First-principles data

- interphase-boundary diffusion of Mo along coincidence-matched Rh(111)/Al-terminated α-Al₂O₃(0001), matched at 3:1 surface cells, rotated by 30°, Al2O3 strained by -2.2% and -2.2%: DFT (PBEsol) (remark: the same calculation in r2SCAN missed its lab check; an idealized interface; the cell's two interfaces act on each other across the thin layer) energy of Mo in the substitutional position above its ground-state configuration there 0.00 eV, energy of the Mo–vacancy complex on Rh sites above the most stable Mo configuration there 0.84 eV